Calculated properties

We ran r2SCAN+rVV10 on SrPtIn (Pnma) and found that its density of states within about 0.4 eV of the Fermi energy is 0.489 states/eV per atom.
When Cu2CrSiSe4 (No. 31) ((100) biaxial strain, ε = +3.6%) is calculated with DFT-PBEsol, the density of states within about 0.4 eV of the Fermi energy is 0.406 states/eV per atom, the spin polarization near the Fermi level is 94.92 %, the maximum spin magnetic moment on a single atom is 3.354 Bohr magnetons, the E_strained − E_unstrained is 15.63 meV per atom and the avg. in-plane stress (+ = tension) is 3.350 GPa.